Computed values

formula & space group & system & functional & remark & substitution energy [eV] \\
\hline
K$_{3}$BiO$_{3}$ & No. 198 & As at the Bi position, 1 out of 4 & GGA-PBEsol & - & -1.31 \\
MoCoGe & No. 157 & Si at the Ge position (next to 3 Co and 6 Mo), 1 out of 9 & MACE-MPA-0 (machine-learned potential) & - & -0.90 \\
Cd$_{2}$SeTe & No. 156 & S at the Se position, 1 out of 9 & GGA-PBEsol & - & 0.00 \\
pyrochlore La$_{2}$Ti$_{2}$O$_{7}$ & No. 227 & Sb at the Ti position, 1 out of 8 & AM05 & doubtful: it includes the strain energy of another functional's geometry & 6.40 \\
Si7C & P-43m & N substituting for Si (next to 1 C), 1 in 28 & GGA-PBE & - & -1.07 \\
ZnHgSSe & No. 25 & Cu at the Hg position, 1 out of 8 & PET-MAD-S 1.6 (machine-learned potential) & - & 0.14 \\
Ag$_{3}$Al$_{4}$ & No. 139 & Au at the Ag position (next to 12 Ag), 1 out of 15 & r²SCAN & - & -0.23 \\
FeCoSi4 & R-3m & Ga substituting for Fe, 1 in 4 & GGA-PBE & doubtful & 1.45 \\